DFT (r2SCAN) run on amorphous oxide with a metal composition of In:Ga:Zn = 1:3:6, O atom (bonded to 2 Ga and 2 Zn; 1.78 Å from the defect) at an O vacancy with one H 4.0 Å away (charge -1; as H on metal; the missing O was bonded to 2 Ga and 2 Zn; the metals nearest to the vacant site are Ga at 1.3 Å, Zn at 1.8 Å, Zn at 2.0 Å, Zn at 3.1 Å and Ga at 3.6 Å) (remark: such values missed their lab check; a learned potential made the glass; metals trap two of the electrons, and in HSE06 such forms are almost never as stable as charge +1; includes a lasting rearrangement of the glass) finished: quadrupole coupling C_Q of ¹⁷O = 2.67 MHz, field-gradient asymmetry η = 0.56
CCSD(T)//ωB97X-D3(BJ) run on gas-phase dissociative electron attachment e⁻ + AlCl2(StBu) → AlCl2 + StBu⁻ (remark: not checked against measurements) finished: thermochemical threshold energy at 0 K = 1.81 eV